First-principles data

At the DFT-r2SCAN level, La6InSn (P4/mmm, No. 123) shows a mean La Bader volume of 29.5 Å^3, a mean In Bader volume of 41.2 Å^3 and a mean Sn Bader volume of 41.9 Å^3.
At the r2SCAN+rVV10 level, YScH2Cl4 (P-6m2, No. 187) shows a mean Y Bader volume of 12.7 Å^3, a mean Sc Bader volume of 9.8 Å^3, a mean H Bader volume of 6.6 Å^3 and a mean Cl Bader volume of 27.4 Å^3.
According to DFT-r2SCAN, Co5ZnGa4 (P4/mmm) has a mean Co Bader volume of 12.0 Å^3, a mean Zn Bader volume of 11.3 Å^3 and a mean Ga Bader volume of 11.4 Å^3.
At the r2SCAN+rVV10 level, NH4AsO2 (P21/c) shows a mean N Bader volume of 16.0 Å^3, a mean H Bader volume of 2.3 Å^3, a mean As Bader volume of 18.7 Å^3 and a mean O Bader volume of 15.0 Å^3.